According to r2SCAN, AlN(000-1) with a Ni3Sn4 overlayer has an interfacial energy of 2.05 J m⁻².
At the r2SCAN level, Si(100) with a Zr5Pb3 overlayer shows an interfacial energy of 0.39 J m⁻².